compound & system & functional & remark & initial-state Zn 1s core-level binding energy shift relative to the Zn average in the defect-free film [eV] & Zn 1s BE shift (initial state only, same atom, defective minus pristine) [eV] \\
\hline
amorphous InZnO_x (In/Zn = 1/1) & Zn atom (bonded to 4 O; 2.94 Å from the defect) at an O vacancy (charge +2; the missing O was bonded to 2 In and 2 Zn; nearest metals Zn at 2.4 Å, In at 2.5 Å, Zn at 2.7 Å, In at 2.8 Å and Zn at 2.9 Å) & DFT-r2SCAN & not checked against measurements; a learned potential made the glass; without the cell's charged background, about 0.2 eV higher per unit of positive charge; with the core hole its sign may differ & 0.13 & -0.02 \\
amorphous Ga-Zn oxide (Ga:Zn = 1:2) & Zn atom (bonded to 4 O; 3.65 Å from the defect) at an O vacancy (charge +2; the missing O was bonded to 4 Zn; nearest metals Zn at 2.2 Å, Zn at 2.6 Å, Zn at 2.8 Å, Ga at 3.1 Å and Zn at 3.3 Å) & DFT-r2SCAN & not checked against measurements; a learned potential made the glass; includes a lasting rearrangement of the glass; without the cell's charged background, about 0.2 eV higher per unit of positive charge; with the core hole its sign may differ & 0.54 & -0.16 \\
a-InGaZnO$_{4}$ model prepared by cooling at 270 K/ps & Zn atom (bonded to 4 O; 3.18 Å from the defect) at interstitial H (charge +1; as a hydroxyl; nearest metals Zn at 2.3 Å, Zn at 2.6 Å, In at 2.7 Å, Ga at 2.7 Å and Zn at 2.7 Å) & DFT-r2SCAN & not checked against measurements; a learned potential made the glass; without the cell's charged background, about 0.2 eV higher per unit of positive charge; with the core hole its sign may differ & -0.19 & -0.01 \\
amorphous InZnO_x (In/Zn = 1/5) & Zn atom (bonded to 4 O; 3.51 Å from the defect) at an O vacancy (charge +2; the missing O was bonded to 4 Zn; nearest metals Zn at 1.9 Å, Zn at 2.0 Å, Zn at 2.1 Å, Zn at 2.9 Å and Zn at 3.3 Å) & DFT-r2SCAN & not checked against measurements; a learned potential made the glass; without the cell's charged background, about 0.2 eV higher per unit of positive charge; with the core hole its sign may differ & 0.33 & -0.18 \\
amorphous GaZnO_x (Ga/Zn = 1/5) & Zn atom (bonded to 3 O and 1 H; to 4 O without the defect; 1.71 Å from the defect) at an O vacancy holding two H (charge 0; as two H on metals; the missing O was bonded to 4 Zn; nearest metals Zn at 2.0 Å, Zn at 2.1 Å, Zn at 2.4 Å, Zn at 2.8 Å and Zn at 2.9 Å) & DFT-r2SCAN & not checked against measurements; a learned potential made the glass; includes a lasting rearrangement of the glass; with the core hole its sign may differ & 0.56 & 0.84 \\
amorphous InGaZnO_x (In/Ga/Zn molar ratio 2/1/3) & Zn atom (bonded to 4 O; 2.79 Å from the defect) at an O vacancy (charge 0; the missing O was bonded to 3 In and 1 Zn; nearest metals In at 1.9 Å, Zn at 2.3 Å, In at 2.4 Å, In at 2.5 Å and Zn at 2.8 Å) & DFT-r2SCAN & not checked against measurements; a learned potential made the glass; it may ionize in a larger cell; with the core hole its sign may differ & -0.16 & 0.02 \\
amorphous InZnO_x (In/Zn = 1/2) & Zn atom (bonded to 4 O; 2.54 Å from the defect) at interstitial H (charge -1; as a hydroxyl; nearest metals Zn at 2.2 Å, Zn at 2.4 Å, Zn at 2.5 Å, Zn at 2.5 Å and Zn at 2.6 Å) & DFT-r2SCAN & not checked against measurements; a learned potential made the glass; it may ionize in a larger cell; metals trap two of the electrons, and in HSE06 such forms are almost never as stable as charge +1; includes a lasting rearrangement of the glass; without the cell's charged background, about 0.2 eV higher per unit of positive charge; with the core hole its sign may differ & -0.07 & 0.25 \\
amorphous InZnO_x (In/Zn = 1/3) & Zn atom (bonded to 4 O; 3.39 Å from the defect) at an O vacancy holding one H (charge -1; as H on metal; the missing O was bonded to 2 In and 2 Zn; nearest metals Zn at 1.9 Å, In at 1.9 Å, Zn at 2.1 Å, In at 2.4 Å and Zn at 2.7 Å) & DFT-r2SCAN & not checked against measurements; a learned potential made the glass; it may ionize in a larger cell; metals trap two of the electrons, and in HSE06 such forms are almost never as stable as charge +1; without the cell's charged background, about 0.2 eV higher per unit of positive charge; with the core hole its sign may differ & 0.40 & 0.07 \\
amorphous InGaZnO_x (In/Ga/Zn molar ratio 1/3/2) & Zn atom (bonded to 5 O; 3.60 Å from the defect) at an O vacancy with one H 3.9 Å away (charge -1; as H on metal; the missing O was bonded to 2 Ga and 1 Zn; the metals nearest to the vacant site are Zn at 1.2 Å, Ga at 1.8 Å, Ga at 2.2 Å, Zn at 3.1 Å and Zn at 3.6 Å) & DFT-r2SCAN & not checked against measurements; a learned potential made the glass; metals trap two of the electrons, and in HSE06 such forms are almost never as stable as charge +1; includes a lasting rearrangement of the glass; without the cell's charged background, about 0.2 eV higher per unit of positive charge; with the core hole its sign may differ & 0.35 & -0.02 \\
amorphous InGaZnO_x (In/Ga/Zn molar ratio 1/3/6) & Zn atom (neighbours O at 1.90, 1.92, 2.00 and 2.13 Å; nearest metal Zn at 2.78 Å; 2.34 Å from the defect) at an O vacancy (charge +2; the missing O was bonded to 1 Ga and 2 Zn; nearest metals Zn at 2.3 Å, Zn at 2.4 Å, Ga at 2.5 Å, Zn at 2.9 Å and Ga at 3.0 Å) & DFT-r2SCAN & not checked against measurements; a learned potential made the glass; without the cell's charged background, about 0.2 eV higher per unit of positive charge; with the core hole its sign may differ & 0.87 & 0.78 \\
amorphous Ga-Zn oxide (Ga:Zn = 2:1) & Zn atom (with a share of the trapped electrons; neighbours O at 1.96 and 2.08 Å; nearest metal Zn at 2.31 Å; 3.88 Å from the defect) at interstitial H (charge -1; as a hydroxyl; nearest metals Ga at 2.5 Å, Zn at 2.5 Å, Zn at 2.5 Å, Zn at 2.6 Å and Ga at 2.7 Å) & DFT-r2SCAN & not checked against measurements; a learned potential made the glass; metals trap two of the electrons; includes a lasting rearrangement of the glass; without the cell's charged background, about 0.2 eV higher per unit of positive charge; with the core hole its sign may differ & 0.47 & -0.09 \\
amorphous InGaZnO_x (In/Ga/Zn molar ratio 3/2/1) & Zn atom (neighbours O at 1.95, 1.96 and 1.97 Å; H at 1.85 Å; nearest metal Zn at 3.09 Å; 1.85 Å from the defect) at an O vacancy holding one H (charge +1; as H on metal; the missing O was bonded to 1 In, 1 Ga and 2 Zn; nearest metals In at 2.0 Å, Zn at 2.1 Å, Zn at 2.3 Å, Ga at 2.5 Å and In at 3.6 Å) & DFT-r2SCAN & not checked against measurements; a learned potential made the glass; includes a lasting rearrangement of the glass; without the cell's charged background, about 0.2 eV higher per unit of positive charge; with the core hole its sign may differ & 0.68 & 0.56 \\
amorphous InZnO_x (In/Zn = 5/1) & Zn atom (bonded to 4 O; 3.44 Å from the defect) at interstitial H (charge -1; as H on metal; nearest metals In at 1.9 Å, In at 2.0 Å, In at 2.9 Å, Zn at 3.1 Å and Zn at 3.4 Å) & DFT-r2SCAN & not checked against measurements; a learned potential made the glass; usually not the lowest form at this charge; without the cell's charged background, about 0.2 eV higher per unit of positive charge; with the core hole its sign may differ & -0.20 & -0.25 \\
amorphous InGaZnO_x (In/Ga/Zn molar ratio 2/3/1) & Zn atom (bonded to 4 O; 3.58 Å from the defect) at an O vacancy holding one H (charge +1; as H on metal; the missing O was bonded to 2 In and 2 Ga; nearest metals Ga at 1.9 Å, In at 2.3 Å, Ga at 2.5 Å, In at 2.8 Å and Ga at 3.6 Å) & DFT-r2SCAN & not checked against measurements; a learned potential made the glass; without the cell's charged background, about 0.2 eV higher per unit of positive charge; with the core hole its sign may differ & -0.03 & 0.11 \\
amorphous InZnO_x (In/Zn = 2/1) & Zn atom (bonded to 4 O; 3.84 Å from the defect) at interstitial H (charge +1; as a hydroxyl; nearest metals Zn at 2.4 Å, In at 2.5 Å, Zn at 2.5 Å, In at 2.9 Å and Zn at 3.1 Å) & DFT-r2SCAN & not checked against measurements; a learned potential made the glass; without the cell's charged background, about 0.2 eV higher per unit of positive charge; with the core hole its sign may differ & 0.45 & 0.04 \\
amorphous InGaZnO_x (In/Ga/Zn molar ratio 5/1/3) & Zn atom (bonded to 3 O; to 4 O without the defect; 1.47 Å from the defect) at an O vacancy (charge 0; the missing O was bonded to 2 In and 2 Zn; nearest metals Zn at 1.5 Å, In at 1.9 Å, In at 2.0 Å, Zn at 2.9 Å and Zn at 3.5 Å) & DFT-r2SCAN & not checked against measurements; a learned potential made the glass; the structure isn't a minimum in HSE06; with the core hole its sign may differ & 0.88 & 0.97 \\
amorphous InGaZnO_x (In/Ga/Zn molar ratio 1/1/2) & Zn atom (bonded to 4 O; 3.94 Å from the defect) at an O vacancy (charge +2; the missing O was bonded to 4 Zn; nearest metals Zn at 2.2 Å, Zn at 2.5 Å, Zn at 2.6 Å, Ga at 3.3 Å and Ga at 3.6 Å) & DFT-r2SCAN & not checked against measurements; a learned potential made the glass; without the cell's charged background, about 0.2 eV higher per unit of positive charge; with the core hole its sign may differ & 0.26 & 0.11 \\
amorphous InGaZnO_x (In/Ga/Zn molar ratio 1/1/4) & Zn atom (bonded to 4 O; 3.24 Å from the defect) at an O vacancy (charge +2; the missing O was bonded to 1 In, 1 Ga and 2 Zn; nearest metals Zn at 2.1 Å, Zn at 2.3 Å, Ga at 2.3 Å, In at 2.6 Å and Ga at 2.9 Å) & DFT-r2SCAN & not checked against measurements; a learned potential made the glass; without the cell's charged background, about 0.2 eV higher per unit of positive charge; with the core hole its sign may differ & 0.33 & 0.06 \\